DFT results

4H-SiC sample with 10^18.75 aluminum impurity atoms per cubic centimeter, grown at an anion share of 1 and a temperature of 1900 °C
functional: r2SCAN
log10 of the hole concentration in cm⁻³: 18.03
common logarithm of the compensating charge per cubic centimetre: 12.66
supersaturation (μ − μ_sat): -1.31 eV